First-principles data

When the ordered CuGa0.5Al0.5O2(10-10) surface (P-3m1) (12.6 Å film) is calculated with r2SCAN (remark: doubtful: it includes the strain energy of another functional's geometry), the surface energy is 1.00 J/m².